DFT results

crystal, system, theory, remark, energy relative to the average of the states with one more and one fewer electron (positive means this form is never stable) [eV]
amorphous InGaZnO4, "O vacancy holding one H (charge 0; as H on metal; the missing O was bonded to 2 Ga and 2 Zn; nearest metals Zn at 1.7 Å, Zn at 2.0 Å, Ga at 2.2 Å, Ga at 2.4 Å and Zn at 3.4 Å)", DFT-HSE06, not checked against measurements; a learned potential made the glass, 1.56
a-Ga-Zn-O (cation ratio Ga:Zn = 5:1), "O vacancy holding one H (charge 0; as H on metal; the missing O was bonded to 3 Ga and 1 Zn; nearest metals Ga at 1.6 Å, Ga at 1.9 Å, Ga at 2.0 Å, Zn at 2.6 Å and Ga at 3.5 Å)", DFT-HSE06, not checked against measurements; a learned potential made the glass, 0.66